Simulation summary

Within r2SCAN+rVV10, SF6 adsorbed on NH2/NH3-terminated AlN(0001), 3 NH2 and 1 NH3 per 4 top Al atoms (undissociated, 1.00 molecules/nm²) (remark: the slab has an unscreened polarization field) is found to have a deformation energy of the substrate of 0.00 eV, an adsorbate preparation energy of 0.00 eV, an interaction energy of the deformed adsorbate and surface of -0.26 eV and a change in nonlocal dispersion energy on adsorption of -0.19 eV.

Within LAK with a full core hole on r2SCAN geometries, an O atom (neighbours Ga at 1.81 Å (which has 4 O), Zn at 1.86 Å (3 O), Zn at 2.03 Å (4 O); 3.14 Å from the defect) at an O vacancy (charge 0; the missing O was bonded to 1 In, 1 Ga and 1 Zn; nearest metals In at 1.6 Å, Ga at 1.7 Å, Zn at 2.2 Å, Zn at 3.0 Å and Ga at 3.6 Å) in amorphous-phase InGaZnO4 (remark: such values missed their lab check; a learned potential made the glass) is found to have a change in oxygen K-edge X-ray absorption onset energy from that of the same atom without the defect of -0.38 eV and a shift of the intensity-weighted mean energy of the O K-edge absorption vs. the same atom with the defect absent of 0.12 eV.